DFT results

The etch step (*Si)(*SiH)2SiH + HBr(g) → (*SiH)2SiHBr + *SiH (HBr breaking the Si-Si back bond) on H-terminated Si(110) (one H per surface Si atom) (supercell cross-section 1.25 nm²) was studied in r2SCAN+rVV10, where its ΔZPE‡ (relative to the adsorbed state) equals -0.05 eV, its ZPE correction to E_TS (referenced to the separated reactants) equals -0.04 eV, its ΔZPE_ads (before reaction) equals 0.01 eV and its ZPE correction to the reaction energy (separated reactants → product) equals 0.07 eV.
The reaction SiH2Cl2(g) → SiH2Cl* + Cl* (dissociative adsorption) at neighbouring atoms of two dimers in one row (bare Ge and bare Ge) on otherwise hydrogen-covered silicon (001)-(2×1) surface (periodic surface cell, 2.36 nm²) was studied in r2SCAN+rVV10, where its ΔZPE‡ (transition state minus adsorbed state) equals -0.02 eV, its zero-point correction to E_TS, with the separated reactants as the zero of energy equals -0.02 eV, its ΔE_ZPE of adsorption, prior to reaction equals 0.01 eV and its zero-point energy correction to the reaction energy from the separated reactants to the product equals 0.01 eV.